formula; symmetry; method; remark; formation enthalpy [eV atom⁻¹]; observed
AlInCu2Se4; No. 82; PBEsol; -; -0.50; -
cubic SnBaO3; -; LDA; doubtful: it includes the strain energy of another functional's geometry; -2.61; -
Sn2KPCl6; No. 123; PBEsol; -; -0.59; -
Hg3S2Te; No. 156; r²SCAN; -; -0.18; -
fluorite-type SiO2; -; r²SCAN; doubtful: it includes the strain energy of another functional's geometry; -1.61; SiO2 (phase not stated): formation enthalpy = -910.7 kJ/mol (298 K)
Pb3S2Se; No. 164; r²SCAN; -; -0.69; -
Mn2LiNaS4; No. 6; PBE; -; -0.67; -
WSe3; No. 130; r²SCAN; -; -0.16; -